an O vacancy with added N near the interface of amorphous HfO2 on amorphous In2O3, 5.4 Å into the amorphous HfO2 from interface 1 by r²SCAN (remark: one site in one model; the passivant doesn't stay bonded at the defect; the defect moves or rebonds away from this site; a nearby site is lower; a lower state of another sort isn't counted; includes a wider rearrangement of the stack; an unsure charge correction; the same calculation in HSE06 missed its lab check) → transition level above valence band of amorphous In2O3 (+5/+4) 0.71 eV